{"formula": "2H-AlN", "case": "complex of a vacancy on the nitrogen sublattice and germanium incorporated on the aluminum sublattice (V_N–Ge_Al), charge -1, spin 1/2, about Cs symmetry, nucleus: Al with 4 N at 1.89 to 1.90 Å, 3.27 Å from the atom with the most spin, mean of 2 alike", "xc": "HSE06", "remark": "this charge is never the stable one; the isotropic part lacks core polarization", "aluminum-27 A-tensor principal value closest to zero [MHz]": 16.2, "principal ²⁷Al hyperfine coupling of second-largest magnitude [MHz]": 16.3, "largest-magnitude principal value of the ²⁷Al hyperfine tensor [MHz]": 19.8}
{"formula": "θ-Al2O3", "sg": "C2/m, #12", "case": "complex of silicon incorporated on the aluminum sublattice and nitrogen incorporated on the oxygen sublattice (Si_Al–N_O), charge +1, spin 1/2, on the Al site with 4 O at a mean 1.77 Å and the O site with 3 Al at a mean 1.79 Å, about C1 symmetry, nucleus: Al with 3 O at 1.74 to 1.78 Å and 1 N at 1.86 Å, 1.86 Å from the atom with the most spin", "xc": "HSE06", "remark": "the isotropic part lacks core polarization", "aluminum-27 A-tensor principal value closest to zero [MHz]": -28.7, "principal ²⁷Al hyperfine coupling of second-largest magnitude [MHz]": -29.7, "largest-magnitude principal value of the ²⁷Al hyperfine tensor [MHz]": -30.9}
{"formula": "diamond (C)", "case": "complex of aluminum on a lattice site and aluminum on a lattice site (Al_C–Al_C), charge +1, spin 1/2, about Cs symmetry, nucleus: Al with 6 C at 1.86 to 2.30 Å and 1 Al at 2.19 Å, part of the defect, 1.94 Å from the atom with the most spin", "xc": "HSE06", "remark": "the isotropic part lacks core polarization", "aluminum-27 A-tensor principal value closest to zero [MHz]": -42.6, "principal ²⁷Al hyperfine coupling of second-largest magnitude [MHz]": -86.1, "largest-magnitude principal value of the ²⁷Al hyperfine tensor [MHz]": -90.0}
{"formula": "ZrHfO4", "sg": "Pc, #7", "case": "complex of carbon incorporated on the oxygen sublattice and aluminum incorporated on the zirconium sublattice (C_O–Al_Zr), polar orthorhombic phase, Hf and Zr in alternate (001) planes, charge 0, spin 1/2, on the O site with 1 Hf and 2 Zr at a mean 2.11 Å, about C1 symmetry, nucleus: Al with 3 O at 1.77 to 1.85 Å and 1 C at 1.94 Å, part of the defect, 1.94 Å from the atom with the most spin", "xc": "HSE06", "remark": "the isotropic part lacks core polarization", "aluminum-27 A-tensor principal value closest to zero [MHz]": -46.5, "principal ²⁷Al hyperfine coupling of second-largest magnitude [MHz]": -51.3, "largest-magnitude principal value of the ²⁷Al hyperfine tensor [MHz]": -53.3}